Computed values

formula; symmetry; system; theory; remark; result; experimental value
Cu2TlTe2; #139; lithium substitutional on copper, on 1 of 10 sublattice sites; DFT (PBE); -; density of states within about 0.4 eV of the Fermi level 0.393 states/eV per atom; -
PtPdSi2; #11; neutral palladium on the silicon site (site 2 of 2), -3% biaxial strain in the (010) plane of the ordered structure, 32-atom supercell; DFT (PBEsol); -; "mean outward shift of the defect site's first shell of neighbours 0.059 Å; largest shift of a host atom 0.280 Å"; -
B2 SiRu(110) surface; -; 6.2 Å thick; RPBE; -; density of states within about 0.2 eV of the Fermi level 0.521 states/eV per atom; -
ordered Ge0.5Si0.5C; #115; gallium substitutional on germanium, on 1 of 8 sublattice sites; DFT (r2SCAN); -; substitution energy 1.12 eV; -
LaRu4P12; #204; iridium substitutional on ruthenium, on 1 of 8 sublattice sites; BLYP; -; density of states within about 0.4 eV of the Fermi level 0.195 states/eV per atom; -
Y3Pd4; #148; -; BLYP; -; density of states within about 0.4 eV of the Fermi level 0.526 states/eV per atom; -
geikielite (MgTiO3); #148; (11-20) surface, 5.1 Å thick; LDA+U; -; electron affinity 3.49 eV; -
SnPtS4; #10; sheet, 1-layer-thick film; vdW-DF-cx; -; energy of formation -0.47 eV/atom; -
AlN(110) surface; #225; 21.5 Å thick; DFT (PBEsol); -; theoretical band gap 1.23 eV; bulk AlN (phase not stated): band gap = 6.2 eV (298 K, second group's measurement, ±0.1 eV, optical absorption)
ordered MoSe0.5Te1.5; #156; neutral missing molybdenum atom (next to 6 Te), 24-atom simulation cell, with respect to the elemental phases; DFT (LDA); doubtful: it includes the strain energy of another functional's geometry; defect formation energy 2.93 eV; -
TiCrS4; #10; sheet, 1-layer-thick film; rev-vdW-DF2; -; net moment 0.35 μB/atom; -
NaLiY2Se4(010) surface; #12; 4.1 Å thick; DFT (PBEsol); -; surface energy 0.63 J/m2; -